Computed values

We ran r2SCAN meta-GGA on Li2Hf2NbN5 in Cmcm (no spin) and found that its density is 7.93 g/cm³ and its cohesive energy is 6.09 eV/atom.
When Na7AgPd4Te7Se in Cm, #8 is calculated with r2SCAN+rVV10, the bulk modulus is 33 GPa.
When the (01-12) face of Mn2Co3 in R-3m, #166 is calculated with r2SCAN meta-GGA, the work function is 3.7 eV.
We ran r2SCAN meta-GGA on Y3Sc4Rh6B8 in P6/mmm, #191 and found that its net moment is 0.0 μB per atom.